Calculated properties

bond-breaking step MoO₂Br₂* → MoO₂Br* + bromine adatom on molybdenum (110) with a preadsorbed NH density of 7.1 nm⁻², supercell area of 1.12 nm² by harmonic transition-state theory on rev-vdW-DF2 (remark: this method missed its lab check on clean surfaces' barriers; the layer has a lower arrangement that the search missed; the layer rearranges into a higher form than its reference, and a lower one may exist; the search may have missed a lower arrangement of the layer; may be too fast, as any rise to the separated fragments isn't counted) => base-10 logarithm of the reaction probability per incident gas molecule at 300 °C, if not blocked by the layer 0.0